DFT results

At the PBEsol level, tetragonal CsNa2TaS4 (I-42m) shows a Hill shear modulus of 8.18 GPa, a polycrystalline Young's modulus (Hill) of 21.88 GPa, an elastic stiffness constant C11 of 45.61 GPa, an elastic stiffness constant C12 of 19.21 GPa, an elastic stiffness constant C13 of 12.71 GPa and an elastic stiffness constant C33 of 28.58 GPa.

At the r2SCAN level, titanium on the vanadium site in tetragonal VTaO4 (I-4m2) (substitution level 1/5) shows a substitution energy of -1.9 eV.

According to r2SCAN+SOC, a neutral Au vacancy in NaAuGe (Imm2) (24-atom cell) has a density of states within about 0.4 eV of the Fermi energy of 0.282 states/eV per atom.

According to PBEsol, Bi2LaAlO6 (R3) has a formation energy from the elements of -2.2 eV/atom.

At the vdW-DF3-opt2 level, a neutral Se vacancy (3-fold site) in Mo6BiSe8 (R-3) (30-atom cell, from the pure elements) (remark: doubtful: it includes the strain energy of another functional's geometry) shows an E_form of 2.9 eV.

At the HSE03 level, MoCoRhCu (I-4m2) shows a density of states within about 0.4 eV of the Fermi energy of 0.462 states/eV per atom, a Hill shear modulus of 101.9 GPa, a polycrystalline Young's modulus (Hill) of 270.1 GPa, a ΔE_mix vs. I4/mmm MoRh2Cu and I4/mmm MoCo2Cu of 13.33 meV per atom, an isotropic Poisson ratio (VRH) of 0.325 and a longitudinal sound speed in the polycrystalline material of 6.091 km s⁻¹.

At the PBEsol level, the tetragonal Mg2Au2Ag (101) surface (P4/mbm) (11.9-Å-thick slab) shows a surface energy σ of 1.0 J m⁻².

According to r2SCAN, copper on the zinc site (site 2 of 2) in tetragonal Zr4NiZn3 (P4/mmm) (substitution level 1/12) has a substitution energy of 0.4 eV.